Crystal & System & Theory & Result \\
\hline
neutral P atom interacting with a neutral In atom in vacuum & energetically lowest electronic state obtained & scalar-relativistic r²SCAN & highest occupied orbital energy (0.6 Å apart) -2.49 eV; highest occupied orbital energy (0.7 Å apart) -4.75 eV; highest occupied orbital energy (0.8 Å apart) -6.94 eV; highest occupied orbital energy (0.9 Å apart) -7.46 eV; highest occupied orbital energy (1 Å apart) -7.32 eV; highest occupied orbital energy (1.1 Å apart) -7.07 eV \\
neutral Li atom interacting with a neutral Si atom in vacuum & energetically lowest electronic state obtained & scalar-relativistic r²SCAN & highest occupied orbital energy (1.2 Å apart) -4.50 eV; highest occupied orbital energy (1.3 Å apart) -4.32 eV; highest occupied orbital energy (1.4 Å apart) -3.96 eV; highest occupied orbital energy (1.5 Å apart) -4.15 eV; highest occupied orbital energy (1.6 Å apart) -4.33 eV; highest occupied orbital energy (1.8 Å apart) -4.59 eV \\
pair of neutral Zn atoms in vacuum & energetically lowest electronic state obtained & scalar-relativistic r²SCAN & highest occupied orbital energy (0.25 Å apart) -6.59 eV; highest occupied orbital energy (0.3 Å apart) -5.99 eV; highest occupied orbital energy (0.35 Å apart) -3.53 eV; highest occupied orbital energy (0.4 Å apart) -2.87 eV; highest occupied orbital energy (0.45 Å apart) -2.22 eV; highest occupied orbital energy (0.5 Å apart) -2.36 eV \\
neutral In atom interacting with a neutral Hg atom in vacuum & energetically lowest electronic state obtained & scalar-relativistic r²SCAN & highest occupied orbital energy (0.9 Å apart) -6.19 eV; highest occupied orbital energy (1 Å apart) -6.41 eV; highest occupied orbital energy (1.1 Å apart) -5.55 eV; highest occupied orbital energy (1.2 Å apart) -4.54 eV; highest occupied orbital energy (1.3 Å apart) -5.37 eV; highest occupied orbital energy (1.4 Å apart) -4.97 eV \\